Simulation summary

Pt2NiAg (R-3m) was studied in BEEF-vdW, where its density of states within about 0.2 eV of the Fermi energy equals 1.111 states/eV per atom, its ⟨vF⟩ equals 3.310 10⁵ m/s, its spin polarization near EF equals -61.70 % and its largest local magnetic moment (spin contribution) equals 0.814 μ_B.
BaAuGe₂ (Cmcm, orthorhombic) was studied in DFT (PBEsol), where its density of states within about 0.2 eV of the Fermi energy equals 0.402 states/eV per atom.